DFT results

crystal & space group & system & method & remark & result \\
\hline
Si & Fd-3m & slip by 1/2[1-10] on (111), in the shuffle set, under 3% compressive strain along the plane's normal, counting the work against that constant stress & r²SCAN & not checked against measurements & γ$_{us}$ (normal and lateral relaxation) 1676 mJ/m²; normalised shear displacement at the peak of the γ-line, relaxed laterally and along the normal 0.5 \\
a single Ir adatom on one layer of pseudomorphic Cu on Ir(111) & - & - & transition-state theory on RPBE with r²SCAN+rVV10's prefactor & not checked against measurements; the added element's arrangement is assumed & surface-diffusion hop rate per path, lowest-barrier direction, 25 °C 7.8e+09 s⁻¹; surface-diffusion hop rate per path, lowest-barrier direction, 100 °C 2.4e+10 s⁻¹; surface-diffusion hop rate per path, lowest-barrier direction, 250 °C 9e+10 s⁻¹ \\
OZn & - & phosphorus interstitial defect (P$_\text{i}$), under the most favourable growth conditions for the dopant, Δμ_P = -0.73 eV relative to the elemental phase & r²SCAN with HSE06 band edges & a lower state may be missing; not checked against measurements & formation energy at the VBM for charge state +2 0.13 eV; formation energy at the VBM for charge state +1 2.09 eV; formation energy at the VBM for charge state 0 4.38 eV; formation energy at the VBM for charge state -1 7.24 eV \\
gaseous BF3(OMe2) & - & name: (dimethyl ether)trifluoroboron & ωB97M-V//ωB97X-D3(BJ) & - & O 2p AO contribution to the ionized MO (vertical ionization) 59 %; H 1s AO contribution to the ionized MO (vertical ionization) 20 %; C 2p AO contribution to the ionized MO (vertical ionization) 11 %; F 2p AO contribution to the ionized MO (vertical ionization) 8 %; r.m.s. radius of the orbital that loses an electron on vertical ionisation 1.5 Å \\